DFT results

ScHfSb in P4/nmm, no. 129 by r2SCAN => theoretical band gap with spin-orbit coupling 0.00 eV
CaSc2Te4 in P2/m, no. 10 by r2SCAN+rVV10 => shear modulus 26.1 GPa, Young's modulus 64.3 GPa, Poisson ratio 0.23, density 4.88 g/cm³, hydrostatic bulk modulus 39.4 GPa, universal anisotropy index 0.61